Computed values

r²SCAN+rVV10 predicts that the reaction Zn-O + H2 → Zn-H + H-O of one molecule with one Zn-O bond in InGaZnO₄ (amorphous) (lowest found in a search over such bonds) (remark: this method missed its lab check on reaction energies; a learned potential made the glass; the search is unsure in glasses with a metal; reducing the cations instead may be far more favourable; includes a lasting rearrangement of the glass) has a reaction energy (from the free gas and the empty glass, negative if favourable) of -0.34 eV.
RPBE//r²SCAN+rVV10 gives the reaction PH2* → PH* + H* (decomposition of an adsorbed fragment; the group's H moves to a surface Ge atom that is two bonds from its site, and its P atom bonds to a surface Ge atom that is two bonds from its site) at the two atoms of one dimer (Ge-PH2 and Ge-H) on otherwise clean Ge(001)-2×1 with in-plane strain ε∥ = −1.5% (2.48 nm² cell) (remark: not checked against measurements) a reaction energy (to the product, at the best site found) of 0.15 eV.
optB88-vdW//rev-vdW-DF2 gives the reaction Cu(iPr-amd)* → Cu* + iPr-amd* on Al/Cu-terminated θ-CuAl2(101) (iPr-amd: N,N'-diisopropylacetamidinate) (remark: this method puts whole depositions too far uphill) a reaction energy (each species adsorbed separately) of -0.03 eV.
RPBE//rev-vdW-DF2 gives the elementary step CH₃CH* + * → CH₃* + CH* on Al-terminated NiAl(100) (remark: not checked against measurements) a reaction energy (each species adsorbed separately) of -0.43 eV.
rev-vdW-DF2//r²SCAN+rVV10 gives the ligand transfer F* + SiCl(CH3)3 → Cl* + SiF(CH3)3, which hands Cl to a top Mg atom (originally bonded to 5 F) on MgF2(110) (1.58 nm² cell) (remark: not checked against measurements; the ligand ends on another atom) a reaction energy (from the separated reactants to the separated products) of 0.06 eV and a desorption energy of the gaseous product of 0.51 eV.
optB88-vdW//rev-vdW-DF2 gives the reaction AlHI2* → AlI2* + H* on Al-terminated Ni2Al3(10-11) (remark: this method puts whole depositions too far uphill) a reaction energy (each species adsorbed separately) of 0.19 eV.
RPBE//rev-vdW-DF2 predicts that the reaction Cu(acac)* → Cu(CH3C(O)CHC(CH2)O)* + H* on Al/Cu-terminated η2-CuAl(001) (axes b < c < a) (acac: acetylacetonate) (remark: this method puts whole depositions too far uphill) has a reaction energy (each species adsorbed separately) of -0.26 eV.
RPBE//rev-vdW-DF2 predicts that the reaction CH3CH(CH3)CH3* → CH3CH(CH2)CH3* + H* on Al/Ru-terminated RuAl(110) (remark: not checked against measurements) has a reaction energy (each species adsorbed separately) of 0.25 eV.
RPBE//rev-vdW-DF2 gives Ta(CH₃O)₅(NH₃)* → Ta(CH₃O)₄(NH₃)* + CH₃O* on the N-terminated ε-TaN(101̄1) surface (remark: this method puts whole depositions too far uphill) a reaction energy (each species adsorbed separately) of -1.58 eV.
RPBE//rev-vdW-DF2 gives *CH₂CNH → *CH₂CN + *H on the Hf/N-terminated HfN(100) facet (remark: not checked against measurements) a reaction energy (each species adsorbed separately) of -0.61 eV.
r²SCAN+rVV10//rev-vdW-DF2 predicts that the reaction Ir(CH2CH)(acac)* → Ir(CH2CH)* + acac* on Ir(100) (acac: acetylacetonate) (remark: this method puts whole depositions too far uphill) has a reaction energy (each species adsorbed separately) of 0.07 eV.
r²SCAN on r²SCAN+rVV10 geometries predicts that the reaction Si-O + HF → Si-F + H-O of one molecule with one Si-O bond in CaMgSi₂O₆ (amorphous) (at one 1.6 Å bond picked as typical, with the attacked Si bonded to 4 O, and the leaving O to 1 Si, 1 Mg and 1 Ca at angles of 118° and 144° to the bond) (remark: the same calculation in r2SCAN+rVV10 missed its lab check on reaction energies; a learned potential made the glass; other bonds change too; the search is unsure in glasses with a metal; the molecule splits at another bond first) has a reaction energy (from the free gas and the empty glass, negative if favourable) of -0.13 eV.
rev-vdW-DF2 gives the reaction SiH₂I₂* → SiHI₂* + H* on Si-terminated tetragonal MoSi₂(112) precovered with 2.4 (CH₃)₃CN per nm² (1.65 nm² cell) (remark: not checked against measurements) a reaction energy (each species adsorbed separately) of -1.01 eV.
r²SCAN+rVV10//rev-vdW-DF2 predicts that the reaction SiH₃CH₃* → SiH₂CH₃* + H* on Si-terminated tetragonal WSi₂(112) precovered with 4.0 N(CH₃)₂ per nm² (1.24 nm² cell) (remark: not checked against measurements) has a reaction energy (each species adsorbed separately) of -0.67 eV.
rev-vdW-DF2//r²SCAN+rVV10 gives the reaction O-H* + SiH3(NiPr2) → O-SiH3* + HNiPr2 (first ligand exchange) on dried amorphous SiO2, with strained, exposed Si and 1.4 free OH per nm² (1.45 nm² cell) (remark: not checked against measurements; one patch of a glass that a learned potential made) a reaction energy (from the separated reactants to the separated products) of -0.76 eV, a reaction energy (from the separated reactants to the separated products, at the best site found) of -0.82 eV, a reaction energy (from the separated reactants to the adsorbed products, before desorption) of -1.41 eV and a desorption energy of the gaseous product of 0.64 eV.
RPBE//r²SCAN+rVV10 predicts that the etch step *Ta + *F → TaF(g) (the Ta is an adatom, and takes F from the terrace) on Ta(110) with 0.8 F per nm² on its terrace (1.23 nm² cell) (remark: not checked against measurements; its electronic state is in doubt) has a reaction energy (to the separated products) of 5.13 eV and a desorption energy of the gaseous product of 5.23 eV.